{"compound": "GeSi5", "space_group": "P-3m1", "system": "As atom occupying a Ge lattice site (AsGe), 1 out of 8", "method": "MACE-MPA-0 (machine-learned potential)", "substitution energy [eV]": 0.1}
{"compound": "matlockite-type PbFBr", "system": "S atom occupying a Br lattice site (SBr), 1 out of 8", "method": "GGA-PBEsol", "substitution energy [eV]": 2.5}
{"compound": "Ta2NbN3", "space_group": "P-6", "system": "O substituting for N, 1 in 18", "method": "GGA-PBEsol", "remark": "doubtful: it includes the strain energy of another functional's geometry", "substitution energy [eV]": -0.4}
{"compound": "YSc3O6", "space_group": "R3", "system": "Sn atom occupying a Sc lattice site (SnSc) (site 1 of 3), 1 out of 12", "method": "PET-OMat-S (machine-learned potential)", "substitution energy [eV]": 5.4}